Calculated properties

When La4Ge2I3 (P-3m1, no. 164) is calculated with r2SCAN with the coupling to phonons, the Sommerfeld constant γ from r2SCAN is 9.92 mJ/(mol K²). We ran DFT-HSE06 on β-BaB4O7 and found that its calculated smallest direct gap is 8.54 eV.